Computed values

* Hf3GeN2 in P6_3/mmc, hexagonal, neutral hafnium self-interstitial (Hf_i), cell size N_atoms = 48: r²SCAN largest shift of a host atom 1.974 Å
* ZrNbCN in P3m1, trigonal, neutral nitrogen self-interstitial (N_i), cell size N_atoms = 36: r²SCAN largest shift of a host atom 0.229 Å
* SnSi13 in I-4m2, neutral Si interstitial, 28-atom cell: r²SCAN largest shift of a host atom 1.664 Å
* Ga8NP7 in R3, neutral Ga vacancy (site 4 of 4), 32-atom cell: r²SCAN largest shift of a host atom 0.358 Å